Q: What does r2SCAN give for Ca5SrP3At3 (Cm) (at p = 6 GPa)?
A: The εs is 10.1.

Q: What does r2SCAN give for LaNa2CsI6 (R3)?
A: The εs is 6.8.

Task: estimate the r2SCAN+D3(BJ) result for Sr4BaN2O2 (C2/m) (remark: doubtful).
Answer: εs 65.7

Q: What does PBEsol give for AlNaPH (P63mc)?
A: The εs is 10.2.